Simulation summary

According to r²SCAN+rVV10, a free-standing HfO2 slab (parent phase: polar orthorhombic Pca21, orientation: (100), cation layers: 8) (polar axis c, in-plane lattice relaxed, with areas as cut, bare) (remark: this method missed its lab check) has a cation layer 1–2 spacing change vs. bulk (layer 1 at surface, avg. of both sides) of -1.3 %, a cation layer 2–3 spacing change vs. bulk (layer 1 at surface, avg. of both sides) of 2.2 %, a cation layer 3–4 spacing change vs. bulk (layer 1 at surface, avg. of both sides) of -0.8 % and a cation layer 4–5 spacing change vs. bulk (layer 1 at surface, avg. of both sides) of 1.3 %.

According to r²SCAN+rVV10, a free-standing (100) film of 6 cation layers cut from monoclinic (P21/c) ZrO2 (with 1 NH3 taken up on each face per 28 Å² cell) (remark: not checked against measurements) has a cation layer 1–2 spacing change vs. bulk (layer 1 at surface, avg. of both sides) of -1.5 %, a cation layer 2–3 spacing change vs. bulk (layer 1 at surface, avg. of both sides) of 0.2 % and a cation layer 3–4 spacing change vs. bulk (layer 1 at surface, avg. of both sides) of -0.3 %.

According to r²SCAN+rVV10, a free-standing (112) film of 8 cation layers cut from tetragonal (P42/nmc) Hf0.5Zr0.5O2 (indexed on a 3.6 × 3.6 × 5.2 Å cell, Hf and Zr in alternate planes, with 3 HF taken up on each face per 37 Å² cell) (remark: not checked against measurements; it may have no barrier to the lower form; only metastable) has a cation layer 1–2 spacing change vs. bulk (layer 1 at surface, avg. of both sides) of -5.3 %, a cation layer 2–3 spacing change vs. bulk (layer 1 at surface, avg. of both sides) of 5.7 %, a cation layer 3–4 spacing change vs. bulk (layer 1 at surface, avg. of both sides) of -0.5 % and a cation layer 4–5 spacing change vs. bulk (layer 1 at surface, avg. of both sides) of 1.5 %.

At the r²SCAN+rVV10 level, a wurtzite ZnO (10-10) slab model (space group P63mc, 6 cation layers, no substrate) (2×1 cell, with 5 H2O taken up on each face per 34 Å² cell) (remark: not checked against measurements) shows a cation layer 1–2 spacing change vs. bulk (layer 1 at surface, avg. of both sides) of -0.1 %, a cation layer 2–3 spacing change vs. bulk (layer 1 at surface, avg. of both sides) of -0.1 % and a cation layer 3–4 spacing change vs. bulk (layer 1 at surface, avg. of both sides) of -0.1 %.

According to r²SCAN+rVV10, a free-standing (101) film of 6 cation layers cut from rutile (P42/mnm) SnO2 (with 1 × (O replaced by 2 Cl) on each face per 27 Å² cell) (remark: not checked against measurements) has a cation layer 1–2 spacing change vs. bulk (layer 1 at surface, avg. of both sides) of 0.2 %, a cation layer 2–3 spacing change vs. bulk (layer 1 at surface, avg. of both sides) of -0.1 % and a cation layer 3–4 spacing change vs. bulk (layer 1 at surface, avg. of both sides) of -0.1 %.

According to r²SCAN+rVV10, a free-standing β-Ga2O3 (001) slab (C2/m phase) with 6 cation layers (indexed on a 12.2 × 3.0 × 5.8 Å cell, 2×1 cell, with 1 × (O replaced by 2 F) on each face per 37 Å² cell) (remark: not checked against measurements) has a cation layer 1–2 spacing change vs. bulk (layer 1 at surface, avg. of both sides) of 0.1 %, a cation layer 2–3 spacing change vs. bulk (layer 1 at surface, avg. of both sides) of 0.1 % and a cation layer 3–4 spacing change vs. bulk (layer 1 at surface, avg. of both sides) of 0.0 %.